Computed values

formula & space group & case & theory & remark & result \\
\hline
TiNb2MoN4 & P-3m1 & neutral Mo vacancy, 32-atom cell, from the pure elements & MACE-MPA-0 (machine-learned potential) & - & E_form 1.45 eV \\
CrGe₂Se₂S & Immm & - & LDA & - & net magnetic moment μ 0.67 μB/atom \\
Ga₅Al₂As₇ & Cm & Ge replacing Ga (Ge_Ga) (site 2 of 5), 1/15 substitution & PBE+rVV10L & doubtful: it includes the strain energy of another functional's geometry & substitutional energy 1.12 eV \\
Cd₅S₂Se₂Te & Imm2 & - & PET-OMAD-S (machine-learned potential) & - & V/N 27.8 Å^3/atom \\
Na₃Ba₃Bi₂P & P6̄ & - & SevenNet-l3i5 (machine-learned potential) & - & compression modulus 29 GPa \\
Ga₂PAs & P2 & - & PBEsol & - & a-axis lattice constant 7.845 Å; b 5.544 Å; unit cell dimension c 8.769 Å \\
AuTlSe₂(100) surface & I4̄m2 & 9.2 Å thin film & r²SCAN & - & surface energy γ 0.01 J m⁻² \\
TiFeI₆ & R3 & 2D sheet, 2-layer-thick film & r²SCAN+rVV10 & - & electron affinity 5.21 eV \\